Calculated properties

Formula, Case, Theory, Remark, out-of-plane IR intensity per cell [km/mol]
α-cristobalite SiO2(101) with 4.9 single silanols per nm², "band of the Hf-O stretch of OH bonded to Hf (mixed with the Hf-O stretch of O bonded to Hf and Si; the lower in wavenumber of 2 such; one mode per cell) at the reacting site after the step Hf-O-H* + SiH(NMe2)3 → Hf-O-SiH(NMe2)2* + HNMe2 (earlier: HfCl4 binds at O-H and loses Cl as HCl, then H2O replaces the grafted group's Cl with OH, releasing HCl (three times)), 1.6 nm² cell", rev-vdW-DF2, "not checked against measurements; the product may have lower forms; less sure, as it couples to atoms that were held", 11